Calculated properties

trigonal Rb2NbF6 (space group P-3m1) by r2SCAN+rVV10 -> density of states N(E) averaged over approximately E_F ± 0.4 eV 0.852 states/eV per atom
tetragonal ordered Hg0.5Zn0.5S0.5Te0.5 (space group P-4m2), aluminum-on-mercury substitution, 12.5% Al substitution by hybrid DFT (HSE06) -> theoretical widest DOS gap near the Fermi level E_F 0.724 eV, theoretical ε(lowest unoccupied) − ε(highest occupied) 0.000 eV
tetragonal CaPt2Ga2 (space group I4/mmm) by PET-OMat-S (machine-learned potential) -> c44 23.72 GPa, Poisson's ratio ν_H in the Hill approximation 0.409, polycrystalline longitudinal elastic wave velocity v_l 3.491 km s⁻¹, transverse elastic wave velocity in the polycrystal 1.373 km s⁻¹, Debye temperature (elastic) 171.6 K
tetragonal ordered Ga0.5Al0.5N (space group P4/nmm), neutral aluminum-site vacancy, supercell size: 32 atoms, reference: pure elements by hybrid DFT (HSE06) (remark: doubtful: it includes the strain energy of another functional's geometry) -> energy of formation 8.61 eV
orthorhombic ordered CsK0.75Rb0.25HgTe (space group P222) by MACE-MPA-0 (machine-learned potential) -> ω_max(Γ) of the simulation cell 120.0 cm⁻¹, mixing enthalpy with respect to P4222 CsRbHgTe and P4222 CsKHgTe 2.224 meV per atom
tetragonal Ca2ZrPd9 (space group P4/mmm), neutral palladium-site vacancy (site 3 of 4), supercell size: 24 atoms, reference: pure elements by DFT-PBEsol (remark: doubtful: the cell, or its vacuum, may be too small for this result) -> energy of formation 1.26 eV
orthorhombic Mg8Ag2In(010) slab (space group Imm2), film thickness 14.2 Å by WC (remark: doubtful: it includes the strain energy of another functional's geometry) -> surface energy γ 0.80 J m-2
rhombohedral Sc3HfPd4 (space group R-3m) by r2SCAN+SOC -> theoretical bandgap 0.00 eV
trigonal BaSbAs (space group P3m1) by PET-OMAD-S (machine-learned potential) (remark: doubtful) -> c11 60.47 GPa, c12 62.63 GPa, c13 13.74 GPa, c33 57.61 GPa, c44 15.60 GPa
orthorhombic Sc3BiTe2(001) slab (space group Immm), film thickness 6.2 Å by DFT-PBEsol -> WF 3.23 eV
orthorhombic TiSnS3Se (space group Imm2), tellurium-on-selenium substitution, site fraction 1/6 by hybrid DFT (HSE06) -> density of states N(E) averaged over approximately E_F ± 0.4 eV 0.059 states/eV per atom
rhombohedral Ba2Pd6GaAs (space group R-3m), neutral palladium-site vacancy, supercell size: 30 atoms, reference: pure elements by hybrid DFT (HSE06) (remark: doubtful: it includes the strain energy of another functional's geometry) -> energy of formation 1.20 eV
tetragonal Ba3Lu2O6(101) slab (space group I4/mmm), film thickness 4.2 Å by EV93 -> ionization potential (IP) 3.56 eV
tetragonal ordered Pd4Te0.5S0.5 (space group P-4) by TM -> heat of formation -0.21 eV atom⁻¹
trigonal Ca3Cu2Mn2Sb4 (space group P-3m1), neutral calcium-site vacancy (9-fold site), supercell size: 33 atoms, reference: pure elements by hybrid DFT (HSE06) (remark: doubtful: it includes the strain energy of another functional's geometry) -> energy of formation 3.44 eV
tetragonal AgCu2Al2 (space group P4/mbm), neutral copper-site vacancy, calculated in a cell of 40 atoms by vdW-DF2 -> density of states N(E) averaged over approximately E_F ± 0.4 eV 0.265 states/eV per atom
monoclinic ZrHf2Se3S3 (space group Cm) by DFT-PBEsol (remark: doubtful: it includes the strain energy of another functional's geometry) -> mixing enthalpy with respect to P-31m ZrHf2Se6 and P-31m ZrHf2S6 0.472 meV per atom
Ba9In4 (space group I4/m), (101) surface, 10.8 Å film by DFT (LDA) -> density of states N(E) averaged over approximately E_F ± 0.2 eV 0.920 states/eV per atom
VCo3 (space group Pm-3m), Al substituting for Co, 1 in 24 by DFT (r2SCAN) -> density of states N(E) averaged over approximately E_F ± 0.4 eV 0.780 states/eV per atom
monoclinic VMo4(010) slab (space group C2/m), film thickness 4.4 Å by DFT-PBEsol -> surface energy γ 3.08 J m-2
rhombohedral CaS2C2O6F6 (space group R-3), two-dimensional structure, 1L nanosheet by r2SCAN+D3(BJ) (remark: doubtful) -> direction-averaged hole mass m_h (harmonic mean) 4.187 m_0
Cs4ClI3 (space group Cmmm), neutral I interstitial, 32-atom cell by hybrid DFT (HSE06) (remark: doubtful: the cell, or its vacuum, may be too small for this result) -> theoretical widest DOS gap near the Fermi level E_F 3.490 eV, theoretical ε(lowest unoccupied) − ε(highest occupied) 0.000 eV
orthorhombic chromium diarsenide (CrAs2) (space group Pnn2), neutral oxygen interstitial defect, calculated in a cell of 36 atoms by DFT-PBEsol (remark: doubtful) -> total magnetic moment per cell 0.102 μ_B, largest single-site spin moment (m_max) 2.113 μ_B
NaCaClBr2 (space group Cmcm) by hybrid DFT (HSE06) -> heat of formation -2.13 eV atom⁻¹